{"compound": "Ba2ZrPbO6", "space_group": "Fm-3m", "system": "-1% uniaxial strain along [111]", "method": "GLLB-SC", "calculated band gap [eV]": 4.31}
{"compound": "ZrPt6Si4", "space_group": "P-6m2", "method": "BEEF-vdW", "calculated band gap [eV]": 0.00}
{"compound": "MgTiZn", "space_group": "P4/nmm, No. 129", "system": "on the lattice of MgHfZn", "method": "LDA", "calculated band gap [eV]": 0.00}
{"compound": "calcium titanate", "space_group": "R3c, No. 161", "method": "optB88-vdW", "calculated band gap [eV]": 2.80, "experimental value": "CaTiO3 (orthorhombic, Pnma): band gap 3.6 eV"}
{"compound": "Al4As2NSb", "space_group": "I-4, No. 82", "system": "on the lattice of Ga4NAs2Sb", "method": "rSCAN", "calculated band gap [eV]": 0.41}
{"compound": "In2NTi6", "space_group": "Fm-3m, No. 225", "method": "HSE06", "calculated band gap [eV]": 0.00}
{"compound": "c-boron nitride", "system": "-1.5% uniaxial strain along [111]", "method": "PBE0-1/3", "calculated band gap [eV]": 7.21, "experimental value": "unstrained BN (cubic, F-43m): band gap 6.4 eV"}
{"compound": "NbNi2Si3", "space_group": "P-4m2, No. 115", "method": "r²SCAN+rVV10", "calculated band gap [eV]": 0.00}
{"compound": "BrNSn", "space_group": "P4/nmm, No. 129", "method": "MGGAC", "calculated band gap [eV]": 0.00}
{"compound": "V4ZnC2P", "space_group": "P-6m2", "system": "on the lattice of V4AlC2P", "method": "HSE06", "calculated band gap [eV]": 0.00}
{"compound": "CaCo2GeP", "space_group": "I4mm, No. 107", "method": "WC", "calculated band gap [eV]": 0.00}
{"compound": "CdKLiS2", "space_group": "P2/c, No. 13", "method": "HSE06", "calculated band gap [eV]": 3.02}
{"compound": "Ge8TaV2W", "space_group": "P-1, No. 2", "method": "optB88-vdW", "calculated band gap [eV]": 0.00}
{"compound": "Al5Bi3Ga2P4", "space_group": "R3m, No. 160", "method": "rev-vdW-DF2", "calculated band gap [eV]": 0.00}
{"compound": "kotulskite (palladium monotelluride)", "system": "+1.2% uniaxial strain along [1-100]", "method": "r2SCAN", "calculated band gap [eV]": 0.00, "experimental value": "unstrained PdTe (NiAs type, P63/mmc): band gap 0 eV (a metal, no gap)"}
{"compound": "27R-silicon carbide", "space_group": "R3m, No. 160", "method": "LAK", "calculated band gap [eV]": 2.84, "experimental value": "SiC (6H, P63mc): band gap 3.0 eV (300 K, indirect)"}